G0W0 from r2SCAN (with r2SCAN's spin-orbit coupling added) run on lithium tellurate (Pbcn, No. 60) finished: calculated direct QP gap (G₀W₀+SOC) = 5.30 eV, calculated energy difference between the lowest direct and fundamental quasiparticle gaps (G₀W₀ including spin–orbit coupling) = 0.00 eV